| crystal | case | functional | remark | initial-state Bader charge of Ru (no core hole) [e] | net Bader charge of the core-ionized ruthenium atom, core-hole charge included [e] |
|---|---|---|---|---|---|
| 0.25 ML O(hcp)/Ru(0001)-(2×2) | surface Ru atom (bonded to 9 Ru, and to Br of the adsorbate; 1.2 Å below the adsorbate-free surface's top heavy atom) beside reacted Br2 (split into 2 × Br (on Ru)), surface coverage 0.99 nm⁻² | r2SCAN on r2SCAN+rVV10 geometries | other products may be lower | 0.08 | -0.22 |